DFT results

## Al2NiCo2Mo (space group I4mm, #107)
LDA results
remark: doubtful: it includes the strain energy of another functional's geometry
alloy formation enthalpy from the P4/mmm parent compounds MoNi3Al2 and MoCo3Al2: 12.97 meV atom⁻¹